| crystal | space group | functional | DOS within ~0.2 eV of E_F [states/eV per atom] | average Fermi velocity [10⁵ m/s] | shear modulus (VRH average) [GPa] | VRH Young's modulus [GPa] | ν (Hill average) | aggregate compressional wave velocity V_P [km s⁻¹] |
|---|---|---|---|---|---|---|---|---|
| Ru3Ni | P4/mmm, #123 | DFT-PBEsol | 1.344 | 3.826 | 166.3 | 422.8 | 0.271 | 6.690 |